Computed values

compound & symmetry & theory & calculated band gap [eV] \\
\hline
Al$_4$Mn$_4$Si$_3$Ge & No. 107 & PBEsol+DMFT & 0.00 \\
Al$_5$PtCo & No. 8 & HISS+SOC & 0.00 \\